First-principles data

compound & symmetry & case & method & mean nearest-neighbour (NN) spacing [angstrom] & shortest center-to-vertex distance in the O coordination polyhedron [angstrom] & maximum distance from O to its first-shell neighbors [angstrom] \\
\hline
MgO2 & R-3m & +5.4% shear strain between [1-100] and [0001] & DFT-PBE & 1.688 & 1.487 & 1.487 \\